Calculated properties

Formula & Space group & Case & Functional & Remark & Result \\
\hline
AgBiOS & #129 & - & HSE06 + spin-orbit coupling & - & intrinsic Seebeck coefficient at 600 K -309 μV K⁻¹; intrinsic Seebeck coefficient at 900 K -236 μV K⁻¹ \\
CrGeWO$_{6}$ & #102 & - & r²SCAN+U & - & O c-axis RMS displacement at 298 K 0.059 angstrom; rms displacement of O perpendicular to c at 298 K 0.067 angstrom \\
anti-K2NiF4-type Ba$_{4}$As$_{2}$O & - & - & r²SCAN + spin-orbit coupling & The undoped crystal's own electrons and holes change the coefficient by 10 μV/K or more up to 10¹⁸ per cm³ at 900 K, and the second set's often at heavier doping and lower temperature too. Those values hang on the gap, and on giving electrons and holes the same relaxation time. r2SCAN usually makes a gap too narrow. HSE06 gives these bands a gap of 1.13 eV & Seebeck coefficient at zero doping and 600 K with 1/τ(E) ∝ DOS(E) -542 μV K⁻¹; Seebeck coefficient at zero doping and 900 K with 1/τ(E) ∝ DOS(E) -443 μV K⁻¹ \\
Pa$_{2}$N$_{3}$Cl & #12 & - & r²SCAN+rVV10 & without LO-TO splitting & maximum zone-center phonon frequency (no LO-TO splitting) 686 cm-1 \\
Ba2ZnSb2 & Ibam & holes & HSE06 + spin-orbit coupling & - & thermoelectric power at 600 K and a carrier density of 1e+18 cm⁻³ 513 μV K⁻¹; thermoelectric power at 600 K and a carrier density of 1e+19 cm⁻³ 360 μV K⁻¹; thermoelectric power at 600 K and a carrier density of 1e+20 cm⁻³ 179 μV K⁻¹; thermoelectric power at 600 K and a carrier density of 1e+21 cm⁻³ 68 μV K⁻¹ \\
K$_{2}$BeO$_{2}$ & #14 & - & r²SCAN & - & band center of the strongest IR absorption 1040 cm-1; absolute infrared intensity of the most intense band 685 km/mol; sum of infrared (IR) band intensities 2052 km/mol; highest polar longitudinal optical phonon frequency 1124 cm-1 \\
ZnAlPSe & #160 & at 600 kelvin & r²SCAN & - & ω at 50% κ$_{ph}$ accumulation 59 cm-1; ω at 90% κ$_{ph}$ accumulation 168 cm-1 \\
BaTiTeO$_{6}$ & #149 & at 300 kelvin & r²SCAN & - & κ$_{lat}$ 5.1 W/(m K); isotopically pure lattice thermal conductivity 5.1 W/(m K); phonon thermal conductivity for a grain size of 100 nm 3.7 W/(m K); lattice thermal diffusivity 2.5 mm²/s; C$_{V}$ 2.04 MJ/(m³ K); heat-capacity-weighted mean anharmonic linewidth relative to frequency (%) 1.7 \\
Ga$_{2}$SeS$_{2}$ & #44 & p-type transport & r²SCAN + spin-orbit coupling & The undoped crystal's own electrons and holes change the coefficient by 10 μV/K or more up to 10¹⁸ per cm³ at 900 K, and the second set's often at heavier doping and lower temperature too. Those values hang on the gap, and on giving electrons and holes the same relaxation time. r2SCAN usually makes a gap too narrow. HSE06 gives these bands a gap of 1.66 eV & maximum power factor per unit relaxation time (PF/τ) at 300 K 11 ×10¹⁰ W/(m K² s); maximum power factor per unit relaxation time (PF/τ) at 600 K 32 ×10¹⁰ W/(m K² s); maximum power factor per unit relaxation time (PF/τ) at 900 K 47 ×10¹⁰ W/(m K² s) \\
TmMoO4Cl & C2/m & - & r²SCAN & - & vibrational Helmholtz free energy at 50 K 62 meV per atom; vibrational Helmholtz free energy at 100 K 59 meV per atom; vibrational Helmholtz free energy at 200 K 46 meV per atom; vibrational Helmholtz free energy at 298 K 24 meV per atom; vibrational Helmholtz free energy at 600 K -79 meV per atom; vibrational Helmholtz free energy at 1000 K -271 meV per atom \\
CsGeI$_{3}$ (caesium germanium iodide) & #160 & - & r²SCAN+rVV10 and r²SCAN & signs depend on the cell's orientation & piezoelectric matrix element d$_{15}$ (strain-charge form) -54.7 pC/N; piezoelectric matrix element d$_{22}$ (strain-charge form) 1.2 pC/N; piezoelectric matrix element d$_{31}$ (strain-charge form) -1.0 pC/N; piezoelectric matrix element d$_{33}$ (strain-charge form) -31.3 pC/N \\
AgCd$_{2}$GaO$_{4}$ & #121 & - & r²SCAN & - & mean on-site interatomic force constant (IFC) for Ag 43 N/m; mean on-site interatomic force constant (IFC) for Cd 144 N/m; mean on-site interatomic force constant (IFC) for Ga 355 N/m; mean on-site interatomic force constant (IFC) for O 189 N/m \\
HgIn$_{4}$As$_{4}$Se & #160 & conduction electrons & HSE06 + spin-orbit coupling & - & thermoelectric power at 600 K and a carrier density of 1e+18 cm⁻³ -151 μV K⁻¹; thermoelectric power at 600 K and a carrier density of 1e+19 cm⁻³ -66 μV K⁻¹ \\
ZnInGeAs3 & Cm & at 300 K & r²SCAN+rVV10 & - & median MFP of heat-carrying phonons 190 nm; v$_{median}$ of heat-carrying phonons 2.4 km/s; thermal-conductivity-weighted median phonon lifetime 75 ps \\
Tl$_{2}$BeF$_{4}$ (thallium tetrafluoroberyllate) & #62 & - & r²SCAN & - & mean on-site interatomic force constant (IFC) for Tl 32 N/m; mean on-site interatomic force constant (IFC) for Be 289 N/m; mean on-site interatomic force constant (IFC) for F 106 N/m \\
GaNbO$_{4}$ (gallium orthoniobate) & #12 & at 600 kelvin & r²SCAN & - & median MFP of heat-carrying phonons 19 nm; v$_{median}$ of heat-carrying phonons 3.3 km/s; thermal-conductivity-weighted median phonon lifetime 4.8 ps \\
chalcopyrite NaPN$_{2}$ & #122 & - & r²SCAN & signs depend on the cell's orientation & ionic part of the EO coefficient r$_{41}$ -0.06 pm/V; ionic part of the EO coefficient r$_{63}$ 0.63 pm/V \\
SrCa$_{3}$O$_{4}$ & #221 & - & HSE06 & - & ε$_{inf}$ 3.36; index of refraction 1.83; refractive index anisotropy (Δn) 0.000; normal-incidence reflectivity from ε$_{∞}$ 0.086; electronic polarizability α$_{e}$ 12.4 Å³ per formula unit \\
BaHfV$_{2}$O$_{8}$ & #164 & conduction electrons & HSE06 + spin-orbit coupling & - & maximum power factor divided by relaxation time at 300 K with a Seebeck coefficient magnitude of at least 100 μV/K 8.0 ×10¹⁰ W/(m K² s) \\
LaOS & #64 & - & r²SCAN & - & band center of the strongest IR absorption 284 cm-1; absolute infrared intensity of the most intense band 632 km/mol; sum of infrared (IR) band intensities 2038 km/mol; highest polar longitudinal optical phonon frequency 508 cm-1 \\
RbMgP & #129 & at 300 kelvin & r²SCAN+rVV10 & - & median heat-carrier speed in the most thermally conductive direction 1.9 km/s; median heat-carrier lifetime in the most thermally conductive direction 14 ps \\
C$_{14}$H$_{24}$Ag$_{2}$F$_{4}$O$_{4}$S$_{4}$ & #2 & p-type transport & HSE06 + spin-orbit coupling & - & thermoelectric power at 900 K and a carrier density of 1e+18 cm⁻³ 735 μV K⁻¹; thermoelectric power at 900 K and a carrier density of 1e+19 cm⁻³ 537 μV K⁻¹; thermoelectric power at 900 K and a carrier density of 1e+20 cm⁻³ 338 μV K⁻¹; thermoelectric power at 900 K and a carrier density of 1e+21 cm⁻³ 136 μV K⁻¹ \\
Sr2AuSb & Fm-3m & - & HSE06 + spin-orbit coupling & - & n$_{i}$(600 K) 6.6e+16 cm^-3; n$_{i}$(900 K) 1.6e+18 cm^-3 \\
Ba$_{3}$Y$_{4}$O$_{9}$ & #155 & p-type transport & HSE06 + spin-orbit coupling & The holes are so heavy that they may hop rather than move in bands, which the calculation assumes & thermoelectric power at 300 K and a carrier density of 1e+18 cm⁻³ 709 μV K⁻¹; thermoelectric power at 300 K and a carrier density of 1e+19 cm⁻³ 512 μV K⁻¹; thermoelectric power at 300 K and a carrier density of 1e+20 cm⁻³ 322 μV K⁻¹; thermoelectric power at 300 K and a carrier density of 1e+21 cm⁻³ 159 μV K⁻¹ \\